Simulation summary

According to r2SCAN+rVV10, C4H4N4Cl2 (P21/c) has an elastic stiffness constant C44 of 10.6 GPa, an elastic stiffness constant C55 of 3.1 GPa, an elastic stiffness constant C66 of 6.8 GPa, an elastic stiffness constant C15 of -0.6 GPa, an elastic stiffness constant C25 of -0.8 GPa and an elastic stiffness constant C35 of 9.4 GPa. At the DFT-r2SCAN level, ZrAuSn2 (P4/nmm) shows an unscreened free-electron (Drude) plasma energy of 4.21 eV, a smallest eigenvalue of the unscreened plasma frequency tensor of 3.64 eV, an energy of the lowest-lying plasmon of 14.19 eV, a total solar absorptance of an opaque surface of 39 %, a daylight transmittance of a 10 nm film of 15 % and a hyperbolic bandwidth of 0.00 eV.